Calculated properties

Q: What does DFT (PBE) give for Fe13Co3 in P4/mmm (+3% biaxial strain in the (001) plane)?
A: The lattice strain perpendicular to the (001) planes is -2.876 %.

Task: estimate the DFT-LDA result for La2Mn3AuSi4 in P-4m2 (+1.5% biaxial strain in the (001) plane).
Answer: lattice strain perpendicular to the (001) planes -1.991 %